formula  space group  functional  result
LaZn9In2  R-3m  r²SCAN  La 5d orbital occupancy per atom 3.1; DOS-weighted average of E − EF over occupied La 5d states -2.80 eV; La 4f orbital occupancy per atom 0.2; DOS-weighted average of E − EF over occupied La 4f states -1.64 eV; Zn 3d orbital occupancy per atom 10; DOS-weighted average of E − EF over occupied Zn 3d states -7.97 eV
La8AgGa2  C2/m  r²SCAN  Ga 4s orbital occupancy per atom 1.2; DOS-weighted average of E − EF over occupied Ga 4s states -5.90 eV; Ga 4p orbital occupancy per atom 2.1; DOS-weighted average of E − EF over occupied Ga 4p states -1.44 eV